Formula  System  Theory  Remark  Core-level Zr 3d binding-energy shift (relative to the same atom without the defect) [eV]
a-ZrO2/a-SiO2 stack  Zr atom (bonded to 7 O at 1.98 to 2.39 Å; 2.9 Å from the defect's centre; 0.9 Å into the amorphous ZrO2 from the interface) at an O vacancy (charge +1; spin moment 1 μB; 2.8 Å into the amorphous ZrO2 from the interface) in a stack  r2SCAN ΔSCF on HSE06 geometries  atoms' shifts narrowly missed their lab check; one small model of the interface; the mean of any spin-split line; includes a wider rearrangement of the stack; atoms move off their sites  -0.89